PbBI5 [P4/n] by r²SCAN+rVV10 → hole mass in the heaviest direction 1.35 mₑ, holes' distance to the next band at their edge 0.00 eV, electrons' least distance to the next band, among the states near their edge 0.00 eV, holes' least distance to the next band, among the states near their edge 0.00 eV, limited density-of-states mass of the electrons 1.97 mₑ
Sn2HfS6 [P-3m1] by r²SCAN+rVV10 → hole mass in the heaviest direction 1.89 mₑ, holes' distance to the next band at their edge 0.46 eV, electrons' least distance to the next band, among the states near their edge 0.12 eV, holes' least distance to the next band, among the states near their edge 0.00 eV
GaHgAgSe3 [C2] by r²SCAN+rVV10 → hole mass in the heaviest direction 1.63 mₑ, holes' distance to the next band at their edge 0.32 eV, electrons' least distance to the next band, among the states near their edge 1.05 eV, holes' least distance to the next band, among the states near their edge 0.17 eV
MoHf2Li10N8 [P2_1/m] by r2SCAN meta-GGA (remark: or more) → hole mass in the heaviest direction 50 mₑ
BiIrTi [F-43m] by r²SCAN+rVV10 → hole mass in the heaviest direction 0.88 mₑ, holes' distance to the next band at their edge 0.00 eV, electrons' least distance to the next band, among the states near their edge 0.38 eV, holes' least distance to the next band, among the states near their edge 0.00 eV
HfK2Cl6 [Fm-3m] by r²SCAN+rVV10 → hole mass in the heaviest direction 1.83 mₑ, holes' distance to the next band at their edge 0.00 eV, electrons' least distance to the next band, among the states near their edge 0.00 eV, holes' least distance to the next band, among the states near their edge 0.00 eV, mean mass of the heavier carrier 1.88 mₑ, ratio of the heavier carrier's mean mass to the lighter one's 1.03
Cd2LaNaO4 [C2/c] by r2SCAN meta-GGA → hole mass in the heaviest direction 2.91 mₑ, holes' distance to the next band at their edge 0.15 eV, electrons' least distance to the next band, among the states near their edge 2.66 eV, holes' least distance to the next band, among the states near their edge 0.03 eV
NbSe2Br2 [C2/m] by r2SCAN meta-GGA → hole mass in the heaviest direction 5.03 mₑ, holes' distance to the next band at their edge 1.10 eV, electrons' least distance to the next band, among the states near their edge 0.77 eV, holes' least distance to the next band, among the states near their edge 0.84 eV, mean hole mass within the layers in r2SCAN 2.81 mₑ
Ga2GeO5 [P-1] by r2SCAN meta-GGA → hole mass in the heaviest direction 6.52 mₑ, holes' distance to the next band at their edge 0.22 eV, electrons' least distance to the next band, among the states near their edge 2.58 eV, holes' least distance to the next band, among the states near their edge 0.02 eV, distance from the electrons' edge to the other spin's 0.00 eV, distance from the holes' edge to the other spin's 0.00 eV
BiCl [C2/m] by PBE+D3 → hole mass in the heaviest direction 1.70 mₑ, density-of-states mass of the holes 0.47 mₑ, holes' distance to the next band at their edge 0.09 eV, holes' least distance to the next band, among the states near their edge 0.02 eV, contrast between the electrons' and the holes' directions 10.2, mean mass of the heavier carrier 0.31 mₑ
MnCdSe2 [P-4m2] by r²SCAN+rVV10 → hole mass in the heaviest direction 3.24 mₑ, holes' distance to the next band at their edge 0.11 eV, electrons' least distance to the next band, among the states near their edge 0.96 eV, holes' least distance to the next band, among the states near their edge 0.05 eV
B4SeS3 [R-3m] by r²SCAN+rVV10 → hole mass in the heaviest direction 1.61 mₑ, holes' distance to the next band at their edge 1.50 eV, electrons' least distance to the next band, among the states near their edge 0.11 eV, holes' least distance to the next band, among the states near their edge 1.40 eV, limited density-of-states mass of the electrons 2.20 mₑ
LiSbS2 [Fdd2] by r²SCAN+rVV10 → hole mass in the heaviest direction 0.43 mₑ, holes' distance to the next band at their edge 0.78 eV, electrons' least distance to the next band, among the states near their edge 0.00 eV, holes' least distance to the next band, among the states near their edge 0.43 eV, mean mass of the heavier carrier 0.34 mₑ
PbCdI4 [P2/m] by r2SCAN meta-GGA → hole mass in the heaviest direction 1.77 mₑ, holes' distance to the next band at their edge 0.53 eV, electrons' least distance to the next band, among the states near their edge 0.82 eV, holes' least distance to the next band, among the states near their edge 0.40 eV, distance from the electrons' edge to the other spin's 0.00 eV, distance from the holes' edge to the other spin's 0.00 eV
ilmenite SnCdO3 [R-3] by r2SCAN meta-GGA → hole mass in the heaviest direction 6.63 mₑ, holes' distance to the next band at their edge 0.22 eV, least vertical distance from the electrons' band to the next, near its edge 4.47 eV, holes' least distance to the next band, among the states near their edge 0.00 eV
NaAlS2 [R-3m] by r²SCAN+rVV10 → hole mass in the heaviest direction 11.62 mₑ, holes' distance to the next band at their edge 0.49 eV, least vertical distance from the electrons' band to the next, near its edge 1.83 eV, holes' least distance to the next band, among the states near their edge 0.00 eV